Compound & Case & Method & Remark & Result \\
\hline
amorphous mixed oxide of indium, gallium and zinc in the atomic proportions 1:2:1 & O atom (neighbours Ga at 1.86 Å (which has 4 O), In at 2.13 Å (5 O), In at 2.23 Å (5 O), In at 2.31 Å (6 O); 2.62 Å from the defect) at an O vacancy (charge +2; the missing O was bonded to 1 In and 2 Ga; nearest metals Ga at 2.0 Å, In at 2.4 Å, Ga at 2.6 Å, Zn at 2.6 Å and In at 3.2 Å) & LAK with a full core hole on r2SCAN geometries & such values missed their lab check; a learned potential made the glass; includes a lasting rearrangement of the glass & O K-edge XAS onset shift vs. the same atom in the defect-free structure 0.42 eV; O K-edge XANES centroid shift (same atom, with defect minus without) 0.22 eV \\
amorphous mixed oxide of indium, gallium and zinc in the atomic proportions 1:3:6 & O atom (of a hydroxyl; neighbours Zn at 2.04 Å (which has 5 O), Zn at 2.09 Å (4 O), In at 2.15 Å (6 O); H at 1.028 Å; 1.03 Å from the defect) at interstitial H (charge +1; as a hydroxyl; nearest metals Zn at 2.5 Å, Zn at 2.7 Å, In at 2.7 Å, Zn at 2.7 Å and Ga at 2.8 Å) & r2SCAN with half a core hole & such values missed their lab check; a learned potential made the glass; includes a lasting rearrangement of the glass & O K-edge XAS onset shift vs. the same atom in the defect-free structure 1.04 eV; O K-edge XANES centroid shift (same atom, with defect minus without) 1.40 eV \\
low-density a-InGaZnO$_4$ model with ρ = 5.53 g·cm⁻³ & O atom (neighbours Ga at 1.82 Å (which has 4 O), Ga at 1.89 Å (3 O), In at 2.06 Å (5 O); 3.01 Å from the defect) at an O vacancy (charge 0; the missing O was bonded to 2 In, 1 Ga and 1 Zn; nearest metals Ga at 1.4 Å, Zn at 1.6 Å, In at 2.5 Å, In at 2.9 Å and Ga at 3.1 Å) & r2SCAN with a full core hole & such values missed their lab check; a learned potential made the glass & O K-edge XAS onset shift vs. the same atom in the defect-free structure -0.63 eV; O K-edge XANES centroid shift (same atom, with defect minus without) 0.00 eV \\
a-In-Ga-O (cation ratio In:Ga = 1:1) & O atom (of a hydroxyl; neighbours In at 2.26 Å (which has 6 O), In at 2.28 Å (5 O), In at 2.33 Å (6 O); H at 0.980 Å; 0.98 Å from the defect) at interstitial H (charge +1; as a hydroxyl; nearest metals In at 2.7 Å, In at 2.7 Å, Ga at 2.8 Å, In at 2.8 Å and In at 2.9 Å) & r2SCAN with a full core hole & such values missed their lab check; a learned potential made the glass; includes a lasting rearrangement of the glass & O K-edge XAS onset shift vs. the same atom in the defect-free structure 2.05 eV; O K-edge XANES centroid shift (same atom, with defect minus without) 0.68 eV \\
a-In-Zn-O (cation ratio In:Zn = 1:3) & O atom (of a hydroxyl; neighbours Zn at 2.04 Å (which has 5 O), Zn at 2.10 Å (4 O), In at 2.32 Å (6 O); H at 0.970 Å; 0.97 Å from the defect) at interstitial H (charge +1; as a hydroxyl; nearest metals Zn at 2.4 Å, Zn at 2.4 Å, Zn at 2.4 Å, In at 2.5 Å and In at 2.7 Å) & r2SCAN with half a core hole & such values missed their lab check; a learned potential made the glass & O K-edge XAS onset shift vs. the same atom in the defect-free structure 2.21 eV; O K-edge XANES centroid shift (same atom, with defect minus without) 1.06 eV \\
a-In-Ga-O (cation ratio In:Ga = 3:1) & O atom (of a hydroxyl; neighbours In at 2.13 Å (which has 6 O), Ga at 2.20 Å (5 O), In at 2.25 Å (5 O); H at 0.972 Å; 0.97 Å from the defect) at interstitial H (charge +1; as a hydroxyl; nearest metals In at 2.8 Å, Ga at 2.9 Å, In at 2.9 Å, In at 3.1 Å and In at 3.1 Å) & r2SCAN with a full core hole & such values missed their lab check; a learned potential made the glass; includes a lasting rearrangement of the glass & O K-edge XAS onset shift vs. the same atom in the defect-free structure 2.13 eV; O K-edge XANES centroid shift (same atom, with defect minus without) 0.88 eV \\
amorphous mixed oxide of indium, gallium and zinc in the atomic proportions 4:1:1 & O atom (neighbours In at 2.06 Å (which has 5 O), In at 2.13 Å (5 O), In at 2.21 Å (5 O), In at 2.45 Å (5 O); 2.4 Å from the defect) at an O vacancy (charge +2; the missing O was bonded to 2 In and 2 Ga; nearest metals Ga at 2.2 Å, In at 2.3 Å, In at 2.5 Å, Ga at 2.8 Å and Zn at 3.3 Å) & r2SCAN with half a core hole & such values missed their lab check; a learned potential made the glass; includes a lasting rearrangement of the glass & O K-edge XAS onset shift vs. the same atom in the defect-free structure 0.12 eV; O K-edge XANES centroid shift (same atom, with defect minus without) -0.18 eV \\
amorphous In-Ga-Zn oxide (In:Ga:Zn = 3:1:1) & O atom (of a hydroxyl; neighbours Zn at 2.12 Å (which has 4 O), In at 2.22 Å (6 O), In at 2.23 Å (5 O); H at 0.975 Å; 0.97 Å from the defect) at interstitial H (charge +1; as a hydroxyl; nearest metals In at 2.5 Å, Zn at 2.6 Å, In at 2.8 Å, In at 2.8 Å and Zn at 2.8 Å) & LAK with a full core hole on r2SCAN geometries & such values missed their lab check; a learned potential made the glass; includes a lasting rearrangement of the glass & O K-edge XAS onset shift vs. the same atom in the defect-free structure 2.41 eV; O K-edge XANES centroid shift (same atom, with defect minus without) 1.06 eV \\
amorphous In$_2$O$_3$ (a-In$_2$O$_3$) & hydroxyl's O at interstitial H (charge +1) & r2SCAN with a full core hole & such values missed their lab check; a learned potential made the glass; some sites aren't minima in HSE06; some sites include a lasting rearrangement of the glass & E$_{onset}$(defect) − E$_{onset}$(defect-free) for the O K edge of the same atom, averaged over 16 sites 2.07 eV; defect-induced shift of the O K-edge XAS onset for the same atom (lowest of 16 sites) 1.42 eV; O K-edge absorption onset shift relative to the same atom without the defect, maximum over 16 sites 2.52 eV; 1σ dispersion of the change in onset position of the oxygen K absorption edge over 16 sites 0.29 eV; shift of the onset of the O K-edge absorption (relative to the same atom without the defect, mean over the 4 sites where it's bonded to 2 In) 1.88 eV; shift of the onset of the O K-edge absorption (relative to the same atom without the defect, mean over the 11 sites where it's bonded to 3 In) 2.13 eV \\
amorphous mixed oxide of indium, gallium and zinc in the atomic proportions 5:1:6 & O atom (of a hydroxyl; neighbours In at 2.15 Å (which has 5 O), In at 2.20 Å (6 O), Zn at 2.27 Å (5 O); H at 0.973 Å; 0.97 Å from the defect) at interstitial H (charge +1; as a hydroxyl; nearest metals Zn at 2.3 Å, In at 2.4 Å, In at 2.5 Å, Zn at 2.6 Å and In at 3.0 Å) & r2SCAN with a full core hole & such values missed their lab check; a learned potential made the glass & O K-edge XAS onset shift vs. the same atom in the defect-free structure 2.12 eV; O K-edge XANES centroid shift (same atom, with defect minus without) 0.83 eV \\
a-In-Zn-O (cation ratio In:Zn = 1:1) & O atom (of a hydroxyl; neighbours Zn at 1.96 Å (which has 5 O), Zn at 2.05 Å (4 O), In at 2.25 Å (5 O); H at 0.976 Å; 0.98 Å from the defect) at interstitial H (charge +1; as a hydroxyl; nearest metals Zn at 2.3 Å, Zn at 2.5 Å, In at 2.7 Å, Zn at 2.7 Å and In at 2.9 Å) & r2SCAN with half a core hole & such values missed their lab check; a learned potential made the glass; includes a lasting rearrangement of the glass & O K-edge XAS onset shift vs. the same atom in the defect-free structure 2.20 eV; O K-edge XANES centroid shift (same atom, with defect minus without) 1.44 eV \\
amorphous mixed oxide of indium, gallium and zinc in the atomic proportions 3:1:2 & O atom (neighbours Ga at 1.90 Å (which has 5 O), Zn at 1.91 Å (5 O), In at 2.08 Å (5 O); 2.57 Å from the defect) at an O vacancy (charge +2; the missing O was bonded to 3 In and 1 Zn; nearest metals In at 2.4 Å, In at 2.5 Å, In at 2.6 Å, Zn at 2.8 Å and In at 3.5 Å) & LAK with a full core hole on r2SCAN geometries & such values missed their lab check; a learned potential made the glass & O K-edge XAS onset shift vs. the same atom in the defect-free structure -0.52 eV; O K-edge XANES centroid shift (same atom, with defect minus without) -0.28 eV \\
amorphous mixed oxide of indium, gallium and zinc in the atomic proportions 5:1:3 & O atom (of a hydroxyl; neighbours In at 2.19 Å (which has 6 O), In at 2.21 Å (6 O), In at 2.44 Å (6 O); H at 0.966 Å; 0.97 Å from the defect) at interstitial H (charge +1; as a hydroxyl; nearest metals Zn at 2.3 Å, In at 2.6 Å, In at 2.7 Å, In at 2.7 Å and Zn at 3.0 Å) & r2SCAN with a full core hole & such values missed their lab check; a learned potential made the glass & O K-edge XAS onset shift vs. the same atom in the defect-free structure 1.87 eV; O K-edge XANES centroid shift (same atom, with defect minus without) 1.00 eV \\
amorphous mixed oxide of indium, gallium and zinc in the atomic proportions 1:3:2 & O atom (neighbours Ga at 1.85 Å (which has 4 O), Ga at 1.86 Å (4 O), In at 2.30 Å (6 O); 2.38 Å from the defect) at an O vacancy (charge 0; the missing O was bonded to 1 In and 3 Ga; nearest metals Ga at 1.4 Å, Ga at 1.5 Å, Ga at 2.4 Å, In at 2.4 Å and Ga at 3.2 Å) & LAK with a full core hole on r2SCAN geometries & such values missed their lab check; a learned potential made the glass & O K-edge XAS onset shift vs. the same atom in the defect-free structure -0.09 eV; O K-edge XANES centroid shift (same atom, with defect minus without) -0.21 eV \\
amorphous In-Ga-Zn oxide (In:Ga:Zn = 2:1:1) & O atom (neighbours Zn at 2.00 Å (which has 3 O), In at 2.06 Å (5 O), In at 2.11 Å (5 O); 2.92 Å from the defect) at an O vacancy (charge 0; the missing O was bonded to 3 In and 1 Zn; nearest metals Zn at 1.8 Å, In at 1.9 Å, In at 2.1 Å, In at 2.2 Å and In at 3.6 Å) & LAK with a full core hole on r2SCAN geometries & such values missed their lab check; a learned potential made the glass; includes a lasting rearrangement of the glass & O K-edge XAS onset shift vs. the same atom in the defect-free structure -1.19 eV; O K-edge XANES centroid shift (same atom, with defect minus without) 0.08 eV \\
amorphous mixed oxide of indium, gallium and zinc in the atomic proportions 4:2:3 & hydroxyl's O at interstitial H (charge +1) & r2SCAN with half a core hole & such values missed their lab check; a learned potential made the glass; some sites aren't minima in HSE06; some sites include a lasting rearrangement of the glass & E$_{onset}$(defect) − E$_{onset}$(defect-free) for the O K edge of the same atom, averaged over 16 sites 1.99 eV; defect-induced shift of the O K-edge XAS onset for the same atom (lowest of 16 sites) 1.03 eV; O K-edge absorption onset shift relative to the same atom without the defect, maximum over 16 sites 2.49 eV; 1σ dispersion of the change in onset position of the oxygen K absorption edge over 16 sites 0.44 eV; ΔE$_{onset}$ at the O K absorption edge (same atom, with defect minus without), mean over the 3 sites with 2 In + 1 Zn coordination 1.64 eV; ΔE$_{onset}$ at the O K absorption edge (same atom, with defect minus without), mean over the 6 sites with 1 In + 2 Zn coordination 2.26 eV \\